Simulation summary

At the r²SCAN level, rhombohedral SnBi2ZrO6 (R3) shows a directional harmonic mean hole mass ⟨1/m_h*⟩⁻¹ of 0.783 m_0.
At the BEEF-vdW level, rhombohedral GaAl4N2P3 (R3m) (-1.6% biaxial strain in the (10-10) plane) shows an average volume per atom of 16.4 Å3/atom.
According to GGA-PBEsol, tetragonal Hf4FeZn3 (P4/mmm) (spins alternating (110) planes) has a calculated density of 12.04 g/cm³ and an average nearest-neighbor distance of 2.769 angstrom.
At the GGA-PBEsol level, TiMnIrGe (F-43m) shows a lowest zone-centre optic mode frequency (negative when imaginary) of 201.6 cm^-1.
At the r2SCAN+rVV10 level, monoclinic HfZr2TaTe8 (C2/m) shows an average volume per atom of 29.9 Å3/atom.
According to GGA-PBEsol, cubic RhMn (Pm-3m) has an elastic Debye temperature θ_D of 436.5 K.
At the HSE level, orthorhombic Cd3ZnO4 (Cmmm) (remark: doubtful: it includes the strain energy of another functional's geometry) shows an E_f of -1.10 eV per atom.
At the MS-PBEl level, orthorhombic Ba3GeAlSn2 (Imm2) shows a computed bandgap of 0.00 eV.
According to SCAN+rVV10, carbon dioxide-I (remark: doubtful) has a directional harmonic mean hole mass ⟨1/m_h*⟩⁻¹ of 3.919 m_0.
At the MACE-MPA-0 (machine-learned potential) level, rhombohedral Rb2InBiI6 (R3) shows a polycrystalline shear modulus in the Voigt-Reuss-Hill approximation of 3.80 GPa, an E_VRH of 10.31 GPa, an elastic stiffness constant C11 of 19.34 GPa, an elastic stiffness constant C12 of 10.93 GPa, an elastic stiffness constant C13 of 10.41 GPa and an elastic stiffness constant C33 of 11.28 GPa.
According to rSCAN, triclinic C4H4Cl2 (P-1) has a directional harmonic mean hole mass ⟨1/m_h*⟩⁻¹ of 3.481 m_0.
At the HSE06+D3 level, 1T-stannic selenide (P-3m1) (-0.75% biaxial strain in the (10-10) plane) shows a computed minimum direct band gap of 1.917 eV, a directional harmonic mean hole mass ⟨1/m_h*⟩⁻¹ of 0.411 m_0, a strain energy E_s of 0.264 meV per atom and a ⟨σ_∥⟩ (tension positive) of -0.497 GPa. In experiments on unstrained SnSe2 (CdI2 type, P-3m1), the smallest direct gap is 1.97 eV (single crystal, 77 K, allowed direct transitions, optical absorption edge).
According to rSCAN, trigonal PbSi5C3Ge3 (P3m1) has an average volume per atom of 16.0 Å3/atom.
At the GGA-PBEsol level, trigonal Nb3TiC2Ge2 (P3m1) shows an average volume per atom of 13.8 Å3/atom.
At the MACE-MPA-0 (machine-learned potential) level, CaCd (Pnma) shows an average volume per atom of 30.1 Å3/atom.
According to AM05, trigonal K6OSe2 (P-3m1) (+3% shear strain between [1-100] and [0001]) has a computed bandgap of 1.66 eV.
At the SG4 level, monoclinic In3Al2P2N2As (Pm) (+2% uniaxial strain along [001]) shows a computed bandgap of 0.00 eV.
At the GGA-PBEsol level, hexagonal Zr5Ge (P-62m) (remark: without LO-TO splitting) shows a highest phonon wavenumber at q = 0 (without LO–TO splitting) of 198 cm^-1.
According to GGA-PBEsol, hexagonal Nb12AlSi5C6 (P-62m) has an average volume per atom of 13.7 Å3/atom.
According to GGA-PBEsol, monoclinic TaTi3P4 (C2) has an average volume per atom of 15.2 Å3/atom.
At the MACE-MPA-0 (machine-learned potential) level, Fe2Co3Ge (P-3m1) shows an average volume per atom of 11.7 Å3/atom.
At the GGA-PBEsol level, tetragonal potassium monouranate (I4/mmm) shows a lowest zone-centre optic mode frequency (negative when imaginary) of 92.00 cm^-1, a mean high-frequency relative permittivity of 3.847, an orientationally averaged refractive index in the long-wavelength limit of 1.961 and a n_e − n_o of -0.277.
According to GGA-PBEsol, tetragonal Ba2Zr2S5 (P4/mmm) has a computed bandgap of 0.00 eV.
According to GGA-PBEsol, UPtSb (P63/mmc) has a spin polarization P close to the Fermi level of 32.43 %, a polycrystalline shear modulus in the Voigt-Reuss-Hill approximation of 33.78 GPa, an E_VRH of 94.12 GPa, an elastic stiffness constant C11 of 188.0 GPa, an elastic stiffness constant C12 of 166.0 GPa and an elastic stiffness constant C13 of 91.21 GPa.